{"formula": "antifluorite K₂ReCl₆", "sg": "Fm3̄m, #225", "xc": "MS2", "remark": "not the ground state", "magnetic moment [Bohr magnetons per atom]": 0.3}
{"formula": "MgGa2SiN4", "sg": "I-42m", "xc": "PBEsol", "c13 [GPa]": 153.2, "c33 [GPa]": 234.5, "c44 [GPa]": 158.7, "Poisson's ratio (Voigt–Reuss–Hill average)": 0.266, "isotropic aggregate VP [km s⁻¹]": 8.318, "vt (polycrystal) [km s⁻¹]": 4.695}
{"formula": "C₇H₇BrN₂S", "sg": "P1̄, #2", "case": "at 2 GPa", "xc": "r2SCAN+D3(BJ)", "remark": "doubtful", "electron effective mass [m_e]": 2.52}
{"formula": "anatase (TiO₂)", "case": "-1% uniaxial strain along [100]", "xc": "HSE06", "strong-absorption edge at α = 10 × 10⁴ cm⁻¹ [eV]": 4.246, "real refractive index (589 nm)": 2.262, "optical constant k at λ = 589 nm": 0.000, "real refractive index (193 nm)": 2.208, "measured": "unstrained TiO2 (anatase, I41/amd): refractive index 2.49 (visible)"}
{"formula": "S", "sg": "Cmcm, #63", "case": "at 6 GPa", "xc": "HSE06+D3", "longest S–X distance (X = first-shell neighbor) [Å]": 1.851, "volume change [%]": -24.76}
{"formula": "B₂Al₃N₃P₂", "sg": "R3m, #160", "xc": "MS0", "mean atomic volume [Å³/atom]": 11}
{"formula": "cotunnite-type MgH₂", "xc": "HSE06", "calculated band gap Eg [eV]": 2.8}
{"formula": "Zr₄CoGa", "sg": "P4/mcc, #124", "xc": "PBEsol", "formation energy [eV atom⁻¹]": -0.4}